revTPSS predicts that BaCu2Te2 (I4/mmm) (remark: doubtful: the gap is so narrow that the bands may be crossed or inverted) has a calculated band gap of 0.1 eV.